Simulation summary

## ZnO
GGA-PBEsol results
bulk modulus K: 147 GPa
measured: bulk modulus 139 GPa (wurtzite)

## NiSb (P63/mmc), on the lattice of NiAs
GGA-PBEsol results
bulk modulus K: 308 GPa

## ZnGeN2 (R-3m), (0001)-plane biaxial strain: +1.2%
GGA-PBEsol results
bulk modulus K: 198 GPa

## TiMo2 (I4/mmm)
r²SCAN results
bulk modulus K: 203 GPa

## MgIn2GeN4 (I-4)
GGA-PBEsol results
bulk modulus K: 146 GPa

## Ga2AlP2Sb (Cm)
GGA-PBEsol results
bulk modulus K: 72 GPa

## BaAgTeF (P4/nmm)
GGA-PBEsol results
bulk modulus K: 49 GPa

## Pd
PET-OMAD-S (machine-learned potential) results
bulk modulus K: 206 GPa
measured: bulk modulus 193 GPa (fcc, 298 K, from elastic constants)